## ZrTi2Rh4As4 (Pm)
r2SCAN results
field gradient Vzz (Zr): -6.04 ×10²¹ V/m²
field gradient's asymmetry (Zr): 0.72
quadrupole coupling size (Zr): 25.7 MHz
highest NQR line (Zr): 7.12 MHz

## C14H18Cl2N2O2 (P-1)
r2SCAN+rVV10 results
field gradient Vzz (O): -14.9 ×10²¹ V/m²
field gradient's asymmetry (O): 0.29
quadrupole coupling size (O): 9.24 MHz
highest NQR line (O): 2.73 MHz
field gradient Vzz (N): -7.00 ×10²¹ V/m²
field gradient's asymmetry (N): 0.36

## La3CuAl3Sn2 (P-62m)
r2SCAN results
field gradient Vzz (La): 5.31 ×10²¹ V/m²
field gradient's asymmetry (La): 0.51
quadrupole coupling size (La): 26.4 MHz
highest NQR line (La): 5.51 MHz
field gradient Vzz (Cu): -1.01 ×10²¹ V/m²
field gradient's asymmetry (Cu): 0.00

## LaAlF$_{6}$ (Fm-3m)
r2SCAN results
field gradient Vzz (La): 0.00 ×10²¹ V/m²
field gradient Vzz (Al): 0.00 ×10²¹ V/m²
field gradient Vzz (F): 7.52 ×10²¹ V/m²
field gradient's asymmetry (F): 0.00

## Ba$_{2}$(OH)$_{2}$ICl (P3m1)
r2SCAN results
field gradient Vzz (I): 10.7 ×10²¹ V/m²
field gradient's asymmetry (I): 0.00
quadrupole coupling size (I): 177 MHz
highest NQR line (I): 53.2 MHz
field gradient Vzz (Cl): 0.73 ×10²¹ V/m²
field gradient's asymmetry (Cl): 0.00

## Sr$_{2}$Ag$_{4}$Zn$_{5}$ (Fmmm)
r2SCAN results
field gradient Vzz (Sr): 5.50 ×10²¹ V/m²
field gradient's asymmetry (Sr): 0.05
quadrupole coupling size (Sr): 40.6 MHz
highest NQR line (Sr): 6.76 MHz
field gradient Vzz (Ag): -6.46 ×10²¹ V/m²
field gradient's asymmetry (Ag): 0.26

## MgInGaS4 (I-4)
r2SCAN results
field gradient Vzz (S): -9.80 ×10²¹ V/m²
field gradient's asymmetry (S): 0.79
quadrupole coupling size (S): 16.4 MHz
highest NQR line (S): 9.03 MHz

## Sr2CuO2Cl2 (I4/mmm)
r2SCAN+U results
field gradient Vzz (Cl): 0.25 ×10²¹ V/m²
field gradient's asymmetry (Cl): 0.00
quadrupole coupling size (Cl): 0.484 MHz
highest NQR line (Cl): 0.242 MHz

## C$_{9}$H$_{14}$Cl$_{3}$HgN (Ama2)
r2SCAN+rVV10 results
field gradient Vzz (N): -0.62 ×10²¹ V/m²
field gradient's asymmetry (N): 0.84
quadrupole coupling size (N): 0.304 MHz
highest NQR line (N): 0.292 MHz

## CdFeSn(PO$_{4}$)$_{3}$ (R3c)
r2SCAN+U results
field gradient Vzz (Cd): -8.64 ×10²¹ V/m²
field gradient's asymmetry (Cd): 0.00
field gradient Vzz (Fe): 0.76 ×10²¹ V/m²
field gradient's asymmetry (Fe): 0.00
field gradient Vzz (Sn): 0.60 ×10²¹ V/m²
field gradient's asymmetry (Sn): 0.00

## Sr$_{4}$GeI$_{4}$ (C2/m)
r2SCAN+rVV10 results
field gradient Vzz (Ge): 1.74 ×10²¹ V/m²
field gradient's asymmetry (Ge): 0.87
quadrupole coupling size (Ge): 8.24 MHz
highest NQR line (Ge): 1.28 MHz

## Cu$_{2}$AuAl$_{2}$ (C2/m)
r2SCAN results
field gradient Vzz (Cu): -2.85 ×10²¹ V/m²
field gradient's asymmetry (Cu): 0.28
quadrupole coupling size (Cu): 15.2 MHz
highest NQR line (Cu): 7.68 MHz
field gradient Vzz (Al): -0.73 ×10²¹ V/m²
field gradient's asymmetry (Al): 0.11